Pb4InSb3O13 in R3m by r2SCAN => r2SCAN E<sub>g</sub> w/o SOC 1.76 eV
CsAuBr2 in No. 166 by r2SCAN => r2SCAN E<sub>g</sub> w/o SOC 3.68 eV
NaAlTeS in No. 9 by r2SCAN => r2SCAN E<sub>g</sub> w/o SOC 3.40 eV
RbLiInBr3 in P21/m by r2SCAN => r2SCAN E<sub>g</sub> w/o SOC 3.36 eV
KTeOF<sub>3</sub> in No. 86 by r2SCAN => r2SCAN E<sub>g</sub> w/o SOC 4.88 eV
Ba<sub>4</sub>Ge<sub>2</sub>Te<sub>5</sub>Se<sub>3</sub> in No. 1 by r2SCAN => r2SCAN E<sub>g</sub> w/o SOC 1.05 eV
CuHgSeCl in No. 55 by r2SCAN => r2SCAN E<sub>g</sub> w/o SOC 0.73 eV
YMgInSe<sub>3</sub> in No. 63 by r2SCAN => r2SCAN E<sub>g</sub> w/o SOC 1.91 eV
C<sub>12</sub>H<sub>8</sub>Hg<sub>2</sub>I<sub>4</sub>N<sub>6</sub> in No. 2 by r2SCAN => r2SCAN E<sub>g</sub> w/o SOC 1.19 eV
C<sub>6</sub>H<sub>4</sub>N<sub>4</sub>S in No. 60 by r2SCAN => r2SCAN E<sub>g</sub> w/o SOC 2.35 eV
RhTeBr in No. 156 by r2SCAN => r2SCAN E<sub>g</sub> w/o SOC 0.98 eV
RbLuSiS<sub>4</sub> in No. 62 by r2SCAN => r2SCAN E<sub>g</sub> w/o SOC 3.04 eV